{"formula": "amorphous Al2O3 with a surface OH density of 7.2 nm⁻²", "case": "surface Al atom (bonded to 4 O, and to O of the adsorbate; 1.1 Å below the adsorbate-free surface's top heavy atom) beside intact adsorbed Hf(MeCp)2Me(OMe), adsorbed at an areal density of 0.45/nm²", "xc": "r²SCAN ΔSCF on r²SCAN+rVV10 geometries", "remark": "its lab check passed, but had no case like this; one small patch, and a learned potential made the glass; the surface is metastable, as it has a lower form; a bond of the surface opens", "ΔBE(Al 2p3/2) vs. the substrate peak [eV]": 0.28, "initial-state component of the Al 2p3/2 binding energy shift with respect to the substrate line [eV]": 0.13, "final-state term of ΔEB(Al 2p3/2) relative to the substrate peak [eV]": 0.15}